{"formula": "amorphous Ga-Zn oxide (Ga:Zn = 1:1)", "case": "O atom (of a hydroxyl; neighbours Ga at 1.86 Å (which has 4 O), Zn at 1.95 Å (4 O); H at 0.973 Å; 0.97 Å from the defect) at interstitial H (charge +1; as a hydroxyl; nearest metals Ga at 2.4 Å, Zn at 2.6 Å, Zn at 2.9 Å, Ga at 3.2 Å and Zn at 3.2 Å), 1 eV broadening, energy scale calibrated to ZnO's measured peak", "xc": "r2SCAN with a full core hole", "remark": "not checked against measurements; a learned potential made the glass; includes a lasting rearrangement of the glass", "O K-edge absorption intensity at the top of peak 1 of 2 (as a cross section) [Mb]": 1.60, "O K-edge XANES peak height (absolute cross section, 2nd of 2 peaks) [Mb]": 0.44}
{"formula": "hexagonal La₂O₃(0001), clean at the outset, after O→F exchange of 0.8 O per nm² with 2 F per O removed", "case": "in-plane supercell area: 1.20 nm2", "xc": "RPBE//r2SCAN+rVV10", "vacuum level shift relative to the unmodified surface, referenced to the electrostatic potential deep in the slab [eV]": 0.04}
{"formula": "amorphous SiO2 with 1.4 free OH per nm²", "case": "etch step (*O)2SiF2 + HF(g) + H2O(g) → (*O)SiF3 + *OH + H2O(g) (HF breaking the Si-O back bond, with H2O as the proton's relay; once the site has reacted with 1 HF), at the Si that starts bonded to F at 1.58, F at 1.58, O at 1.59 and O at 1.60 Å, whose 1.60 Å bond breaks, 1.45 nm² cell", "xc": "r2SCAN+rVV10", "remark": "one patch of a glass that a learned potential made; one site of one small amorphous model; the surface is metastable, as it has a lower form", "vacuum-referenced highest occupied eigenvalue of the slab prior to the step [eV]": -8.13, "pre-reaction lowest unoccupied energy level of the slab with respect to vacuum [eV]": -2.26, "slab HOMO energy vs. vacuum after reaction, with any gas-phase product removed [eV]": -8.13, "bottom of the slab's unoccupied states relative to vacuum at the end of the step, with any evolved gas removed [eV]": -2.16}
{"formula": "a-SiO₂-coated a-InGaZnO₄ (model structure 2)", "case": "O atom (bonded to 1 H at 0.97 Å, 1 Ga at 1.98 Å, 1 Zn at 2.22 Å and 1 In at 2.24 Å; bonded to the added H; 3.1 Å into the amorphous InGaZnO4 from the interface) at Mg on Ga's site with added H (charge 0; 3.3 Å into the amorphous InGaZnO4 from the interface) in a stack", "xc": "r2SCAN ΔSCF on HSE06 geometries", "remark": "atoms' shifts narrowly missed their lab check; one small model of the interface", "core-level shift (CLS) of O 1s from its mean binding energy inside the pristine (defect-free) amorphous InGaZnO₄ [eV]": 1.72}
{"formula": "h-BN", "case": "complex formed by a silicon dopant on a boron site and a magnesium dopant on a boron site, at the measured lattice, charge +1, spin 1/2, about C1 symmetry, nucleus: N with 3 B at 1.44 to 1.45 Å, 2.39 Å from the atom with the most spin", "xc": "r2SCAN on HSE06 geometries", "¹⁴N quadrupole coupling constant e²qQ/h [MHz]": 0.25, "net unpaired spin inside the atomic Voronoi polyhedron [electrons]": 0.044}
{"formula": "OH⁻ attack on a Sn(OH)-OSnOH cluster representing SnO with Sn–O bond rupture in aqueous medium", "case": "3 extra explicit H2O, [etchant] = 1 M, hydrolysis pathway", "xc": "ωB97M-V/C-PCM//B3LYP-D4", "remark": "this method missed its lab check; no saddle was found, so a constrained structure stands in for it; includes the metal's uptake of water; the metal may hold too few waters; forms with a further bridge, which can be much lower, were left out", "Gibbs energy of activation Δ‡G from separated reactants (tin–oxygen bond cleavage, T = 25 °C) [kJ/mol]": -89.5}
{"formula": "clean θ-TaN(0001) (Ta-terminated)", "case": "ordered monolayer of the amine C10H6F17N (R-NH2 → RNH2*, R = 1H,1H,2H,2H-perfluorodecyl), 3.84 molecules per square nanometre, with 2 in the computational cell", "xc": "r2SCAN+rVV10 on rev-vdW-DF2 geometries", "remark": "not checked against measurements", "φ (uncoated substrate) [eV]": 5.24}
{"formula": "elementary step CH₃C(O)CHCCCH* + * → CH₂C(O)CHCCCH* + H* on Rh(100)", "xc": "harmonic transition-state theory on RPBE//rev-vdW-DF2", "log10 of the forward rate constant in s⁻¹ at 200 °C": 7.8, "log10 of the forward rate constant in s⁻¹ at 300 °C": 8.6, "log10 of the forward rate constant in s⁻¹ at 400 °C": 9.2, "log10 k_b (s⁻¹ per site, unit coverages) at 300 °C": 7.9}
{"formula": "zircon (O₄SiZr)", "case": "zirconium monovacancy, net magnetization 0 μB (q = 0), 1 μB (q = -1), metastable geometry for q = -1", "xc": "HSE06", "remark": "a lower electronic state was found; one charge is never the lowest (negative U); the carrier changes its orbital on the way; such barriers missed their lab check, and real ones can be far lower", "Marcus-theory energy barrier to electron capture, initial charge 0 [eV]": 0.13, "hole capture barrier E_b (classical, CCD, initial charge state q = -1) [eV]": 0.00, "hole capture barrier from Marcus theory (initial charge state -1) [eV]": 0.06}
{"formula": "aqueous Si–Ge oxidation reaction between H₂O₂ and the SiF₃–Ge(SiH₃)₃ molecular cluster model of SiGe", "case": "stepwise oxidative pathway, 1 M etchant, 3 added explicit waters", "xc": "ωB97M-V/SMD//B3LYP-D4", "remark": "this method missed its lab check; ωB97M-V's barriers for Ge and SiGe are far above those from measured etch rates", "ΔE‡_elec(gas) contribution to ΔG‡ (25 °C) [kJ/mol]": -23.2, "continuum solvation component of the Gibbs free energy barrier at 25 °C [kJ/mol]": 20.9, "vibrational zero-point term in the activation Gibbs energy at T = 25 °C [kJ/mol]": 2.6, "thermal enthalpy term ΔH‡_therm of the Gibbs energy of activation at 25 °C [kJ/mol]": -2.4, "−TΔS contribution to ΔG‡ at 25 °C [kJ/mol]": 58.7}
{"formula": "near-interface N_O plus H in an a-Al₂O₃/a-In₃GaZn₂O₈ stack", "case": "2.4 Å into the a-In₃GaZn₂O₈ from interface 1", "xc": "HISS", "remark": "one site in one model; includes a wider rearrangement of the stack; its depth differs with its charge; the passivant doesn't stay bonded at the defect; not checked against measurements", "binding energy E_b referenced to an isolated H atom, positive for a bound state, with the defect charge unchanged at +5 [eV]": 3.20, "binding energy of H relative to a free H atom (positive if bound), Fermi level at the VBM of amorphous In₃GaZn₂O₈ [eV]": 4.73, "binding energy of H relative to a free H atom (positive if bound), Fermi level at midgap of amorphous In₃GaZn₂O₈ [eV]": 3.20}
{"formula": "gas-phase oxygen transfer Ru(cymene) + N2O → RuO(cymene) + N2", "case": "cymene: p-cymene", "xc": "ωB97M-V//ωB97X-D3(BJ) (ωB97X-V for some structures)", "remark": "this method missed its lab check on transition metals' reaction enthalpies", "enthalpy of reaction at 298 K [kJ/mol]": -345.2, "free enthalpy of reaction Δ_rG at 100 °C and 1 bar [kJ/mol]": -338.5, "free enthalpy of reaction Δ_rG at 200 °C and 1 bar [kJ/mol]": -336.3, "free enthalpy of reaction Δ_rG at 300 °C and 1 bar [kJ/mol]": -334.1, "free enthalpy of reaction Δ_rG at 400 °C and 1 bar [kJ/mol]": -331.8}